We ran r²SCAN on r²SCAN+rVV10 geometries on a Pca2_1 Hf0.5Zr0.5O2 (011) slab in vacuum (12 cation layers) (spontaneous polarization along c, Hf/Zr/Hf/Zr plane sequence, 3 H2O/37 Å² adsorbed on each face, 1 H⁺/37 Å² shifted from the + face to the − face) (remark: not checked against measurements; some molecules are loosely bound and turn easily; sensitive to the arrangement of H) and found that its vacuum level on the side the polarization points toward minus that on the opposite side is 0.03 eV. When a free-standing (001) film of 6 cation layers cut from polar orthorhombic (Pca21) ZrO2 (polar axis c, with 1 × (O replaced by NH) on each face per 27 Å² cell, faces named by its polarization as cut) is calculated with r²SCAN on r²SCAN+rVV10 geometries (remark: not checked against measurements; the film left that phase as it relaxed, and what it became depends on the search; sensitive to the arrangement of H), the vacuum level on the side the polarization points toward minus that on the opposite side is 0.00 eV.